[ωB97X-D3(BJ)] first-order saddle point on the gas-phase ligand-exchange pathway from SiHCl3 + BBr3 to SiHBrCl2 + BBr2Cl, singlet path: interatomic distance R(B-Cl) of the incipient bond = 1.95 Å, forming-bond B-Cl Mayer BO = 0.81
[ωB97X-D3(BJ)] BBr3 + SiCl(CH3)3 → BBr2Cl + SiBr(CH3)3 (gas-phase ligand exchange): length of the newly formed B–Cl bond in the first product = 1.73 Å, Mayer's bond order for the new boron-chlorine bond in the first-listed product = 1.36, charge on B in the first product from Hirshfeld population analysis = 0.11 e, length of the new silicon–bromine bond in the second reaction product = 2.24 Å, Mayer bond order (MBO) of the newly formed Si–Br bond in the second product = 1.06, q_Hirshfeld(Si) in product 2 = 0.37 e
[ωB97X-D3(BJ)] prereaction complex for the ligand exchange SnH3Cl(g) + BH3(g) → SnH4(g) + BH2Cl(g), singlet: r(B–Cl) for the bond made in the reaction = 4.06 Å, Mayer bond order of the new B–Cl bond made by the reaction = 0.02
[ωB97X-D3(BJ)] the transition state of the gas-phase ligand exchange SnCl2 + BBr3 → SnBrCl + BBr2Cl, singlet path, step 2 of 2: r(B–Cl) for the bond made in the reaction = 1.80 Å, Mayer bond order of the new B–Cl bond made by the reaction = 1.13
[ωB97X-D3(BJ)] prereaction complex for the ligand exchange RhCl3(g) + BBr3(g) → RhBrCl2(g) + BBr2Cl(g), singlet: r(B–Cl) for the bond made in the reaction = 3.63 Å, Mayer bond order of the new B–Cl bond made by the reaction = 0.00